Simulation summary

ScSbS3 (P21/m) was studied in HSE06 hybrid DFT, where its calculated least direct gap equals 1.81 eV, its calculated band gap with spin-orbit coupling equals 1.44 eV, its density equals 3.46 g/cm³ and its energy above competing phases equals 42 meV/atom. RbLiSnO2 (#12) was studied in HSE06 hybrid DFT, where its calculated least direct gap equals 3.33 eV and its calculated band gap with spin-orbit coupling equals 2.86 eV. Within r2SCAN meta-GGA, Y2Ru2O7 (#227) is found to have a calculated least direct gap of 0.34 eV. Within HSE06 hybrid DFT, MgAl2GeN4 (#121) is found to have a calculated least direct gap of 4.73 eV and a calculated band gap with spin-orbit coupling of 4.73 eV.